We ran PBE+U on rhombohedral Rb$_{2}$Co$_{3}$SnF$_{12}$ (rubidium cobalt tin fluoride) in R-3m, #166 and found that its volume is 17.2 Å³ per atom.
When monoclinic scandium aluminate in C2/m, #12 is calculated with DFT (LDA), the mean distance from the Sc site to its 4 nearest neighbours is 2.025 Å.